clean NiAl(110) slab, surface Ni atom (bonded to 6 Al and 4 Ni, and to Si of the adsorbate; 0.2 Å below the adsorbate-free surface's top heavy atom) beside intact adsorbed SiF4, at a coverage of 1.08/nm² by r2SCAN on r2SCAN+rVV10 geometries (remark: partly dissociated, with a bond stretched by over 18%) => ground-state Bader charge of Ni -1.96 e, atoms-in-molecules (AIM) charge on Ni with the core vacancy present and its charge counted -1.19 e